{"formula": "(Mg, Hf)-codoped wurtzite AlN (25% and 25% of cation sites, respectively) with the dopants ordered into continuous columns parallel to c", "case": "monodomain state, Al24Mg12Hf12N48 cell at its equilibrium lattice parameters", "xc": "r2SCAN+rVV10", "piezoelectric tensor component e33 at fixed internal coordinates [C/m2]": -0.33, "internal-strain term of e33 [C/m2]": 3.34, "clamped-ion elastic stiffness C33 [GPa]": 371}
{"formula": "polar orthorhombic (Pca21) Hf0.5Zr0.5O2 with Al on 6.25% of the cation sites and Ta on 6.25% of the cation sites", "case": "(001) film at 0% biaxial strain, one quasi-random Hf14Zr14Al2Ta2O64 cell, single domain, axis 1 the long one and 3 along the polarization as counted from fluorite", "xc": "r2SCAN+rVV10", "piezoelectric tensor component e33 at fixed internal coordinates [C/m2]": 0.60, "internal-strain term of e33 [C/m2]": -2.24, "clamped-ion elastic stiffness C33 [GPa]": 450}
{"formula": "wurtzite ZnS with Mg on 25% of the cation sites", "case": "stress-free, one quasi-random Zn36Mg12S48 cell, single domain", "xc": "r2SCAN+rVV10", "piezoelectric tensor component e33 at fixed internal coordinates [C/m2]": -0.63, "internal-strain term of e33 [C/m2]": 0.97, "clamped-ion elastic stiffness C33 [GPa]": 170}
{"formula": "B4 Zn0.67Mg0.33O with 4.17% Se occupancy of the anion site", "case": "fully relaxed, single Zn32Mg16O46Se2 SQS, single domain", "xc": "r2SCAN+rVV10", "piezoelectric tensor component e33 at fixed internal coordinates [C/m2]": -0.47, "internal-strain term of e33 [C/m2]": 1.96, "clamped-ion elastic stiffness C33 [GPa]": 283}
{"formula": "Pca2₁ HfO2:C (3.12% anion-site substitution, 3.12% of O sites vacant for charge compensation)", "case": "unstressed Hf32C2O60 supercell, single-domain, long axis labelled 1, positive 3 along the polarization relative to the fluorite parent phase", "xc": "r2SCAN+rVV10", "piezoelectric tensor component e33 at fixed internal coordinates [C/m2]": 0.59, "internal-strain term of e33 [C/m2]": -1.87, "clamped-ion elastic stiffness C33 [GPa]": 447}
{"formula": "polar orthorhombic (Pca21) Hf0.5Zr0.5O2 with Sr on 6.25% of the cation sites and W on 6.25% of the cation sites", "case": "stress-free, one Hf14Zr14Sr2W2O64 SQS, monodomain, 1 = long axis, 3 = polarization direction with fluorite as the nonpolar reference", "xc": "r2SCAN+rVV10", "piezoelectric tensor component e33 at fixed internal coordinates [C/m2]": 0.62, "internal-strain term of e33 [C/m2]": -2.42, "clamped-ion elastic stiffness C33 [GPa]": 433}